Li8S3O (No. 221) | RPBE | formation energy -1.3 eV per atom
K5NaS3 (No. 189) | vdW-DF2 | formation energy -1.3 eV per atom
TaSi3C4 (P3m1) | DFT-PBE (remark: doubtful: it includes the strain energy of another functional's geometry) | formation energy -0.1 eV per atom
TaMoCo4 (No. 216) | DFT (LDA) (remark: doubtful: it includes the strain energy of another functional's geometry) | formation energy -0.2 eV per atom